First-principles data

[r²SCAN with HSE06 band edges] MgAl2S4 in Pnma, Mg vacancy (V(Mg)), in the growth environment that most promotes this defect (remark: further charges may be stable): defect formation energy ΔHD,q (q = -2, EF = EV) = 4.97 eV
[r²SCAN+U] NixZn1−xO (x = 0.625) in Fm-3m, random-alloy phase: average volume per atom = 9.4 A^3/atom
[r²SCAN+rVV10] AgC6F5(310) surface in Cmcm, terminated by F (out of C2F2) over F (out of C2F2), C, CF (out of C2F), F, C (out of C2F), F, C2F (out of C2F2), C, 2 Ag, C, C2F (out of C2F2) and C: surface energy per unit area = 0.17 J m⁻²
[r²SCAN with HSE06 band edges] rhombohedral beta-CuSCN, P-on-S substitution (P(S)): number of unpaired electrons per defect of charge 0 = 1, number of unpaired electrons per defect of charge -1 = 0.00
[r²SCAN+rVV10 with HSE06 band edges] Sr2Ge2Se5 in P21/c, F on Se's site, site 4e at 0.32 0.51 0.29 (remark: further charges may be stable): (−/+) level relative to the valence band maximum = 1.57 eV, (−/+) level's depth below the conduction band minimum = 0.58 eV
[r2SCAN] Ti4IrAg(100) surface in P4/mmm, terminated by Ti2Ir over Ti2Ag and, on the other side, terminated by Ti2Ag over Ti2Ir: average surface energy = 2.41 J m⁻², azimuthally averaged mean surface stress (tensile > 0) = 2.3 N/m
[HSE06] AgCu2PS4 in Pmn21, Sr-on-Ag substitution (Sr(Ag)): (0/+) level relative to the valence band maximum = 2.12 eV, (0/+) level's depth below the conduction band minimum = 0.31 eV, (−/0) level relative to the valence band maximum = 2.20 eV, (−/0) level's depth below the conduction band minimum = 0.22 eV
[r2SCAN] NbPt3(010) surface in Pmmn, terminated by a half layer of Pt over NbPt: outward shift δz of outer Pt atoms with respect to mid-slab = -0.19 Å
[r²SCAN+rVV10 with HSE06 band edges] kesterite-type Cu2ZnGeTe4, Zn-on-Cu antisite defect (Zn(Cu)), Wyckoff 2a (0, 0, 0), at the chemical potential limit that most favors the defect (remark: further charges may be stable): midgap formation energy = 0.41 eV
[r²SCAN+rVV10 with HSE06 band edges] Sn(IO3)4 in P-1, Sn self-interstitial (Sn(i)) (remark: further charges may be stable): (2+/4+) level relative to the valence band maximum = 1.83 eV, (2+/4+) level's depth below the conduction band minimum = 2.38 eV, (0/2+) level relative to the valence band maximum = 2.27 eV, (0/2+) level's depth below the conduction band minimum = 1.94 eV
[HSE06] FeGa3(111) surface in P42/mnm, terminated by 2 Ga over Fe, from the bulk band edges: ionisation energy = 4.74 eV
[DD-RSH-CAM] monoclinic HfO2 in P21/c, F-on-O substitution (F(O)), Wyckoff 4e, x = 0.43, y = 0.17, z = 0.66: (0/+) level relative to the valence band maximum = 6.20 eV, (0/+) level's depth below the conduction band minimum = 0.66 eV, (−/0) level relative to the valence band maximum = 6.34 eV, (−/0) level's depth below the conduction band minimum = 0.53 eV
[r2SCAN] RuIn3(111) surface in P42/mnm, terminated by a half layer of In over In, from the bulk band edges: ionisation energy = 4.28 eV
[HSE06] BaSr2O3(10-10) surface in P-3m1, terminated by O (out of SrO) over Sr (out of SrO) and BaO, from the bulk band edges: electron affinity (EA) = 1.32 eV
[r²SCAN with HSE06 band edges] normal spinel MgAl2O4, Sc-on-Mg substitution (Sc(Mg)), in the growth environment that most promotes this defect (remark: further charges may be stable): defect formation energy ΔHD,q (q = +1, EF = EV) = -4.04 eV
[r²SCAN with HSE06 band edges] K5Y2Si4O13F in P21/m, P-on-Si substitution (P(Si)), Wyckoff position 2e (0.21, 0.25, 0.08), at the chemical potential limit most favorable to the defect: defect formation energy ΔHD,q (q = +1, EF = EV) = -3.04 eV, defect formation energy ΔHD,q (q = -1, EF = EV) = 6.33 eV
[r²SCAN+rVV10] CuPt-ordered InGaSb2, neutral Sb vacancy (V(Sb)), 3a site (0, 0, 0.62), Sb-rich conditions: unrelaxed defect formation energy = 3.22 eV
[HSE06] diamond cubic Si in Fd-3m, Sb on Si's site next to interstitial H (remark: shallow levels aren't counted): highest stable charge state = 2 e, most negative stable charge state = 0 e
[r2SCAN] Rh3Si4 in Pnma, neutral Rh vacancy (V(Rh)), Rh-rich chemical potential, lattice site 4c, frac. coords. [0.18, 0.25, 0.01]: unrelaxed defect formation energy = 3.91 eV, net moment change = 0.0 Bohr magnetons
[r²SCAN+rVV10] La2PbAt2 in P-3m1: ionisation energy I of the free-standing layer = 4.44 eV, monolayer electron affinity = 3.94 eV, layer thickness d (between outermost atomic centres) = 7.78 Å, layer strain upon isolation from the bulk = 0.0 %, interlayer d-spacing of the bulk = 11.17 Å, closest atomic contact between neighboring layers = 4.34 Å
[r²SCAN with HSE06 band edges] BiB2O4F in P32, N-on-O substitution (N(O)), crystallographic site 3a located at 0.15, 0.35, 0.6: ZPL energy for electron capture by the 0 charge state = 3.91 eV, reorganization energy for electron capture by the q = 0 defect = 1.29 eV, average phonon energy for electron capture in charge state 0 = 80 meV, classical CC-diagram barrier to nonradiative electron trapping by a defect of charge 0 = 1.33 eV, luminescence peak if a centre of charge 0 captures an electron radiatively = 2.62 eV, free-to-bound emission linewidth at 300 K (electron capture in charge state 0) = 0.79 eV
[r²SCAN+rVV10] BaSbSe2F in P-1, (001) surface, ending in Se over Sb2Se: outward shift δz of outer Se atoms with respect to mid-slab = 0.06 Å
[r²SCAN with HSE06 band edges] Ca4Ta2O9 in P21/c, Tm-on-Ca substitution (Tm(Ca)), 2d site at (0.5, 0, 0.5) (remark: further charges may be stable): number of unpaired electrons outside 4f shells in charge state +1 = 0.00, number of unpaired electrons outside 4f shells in charge state 0 = 1
[PBE0] monoclinic ZrO2 in P21/c, Y-on-Zr substitution next to a H interstitial defect (Y(Zr)–H(i)): (0/+) level relative to the valence band maximum = 0.72 eV, (2−/0) level relative to the valence band maximum = 4.61 eV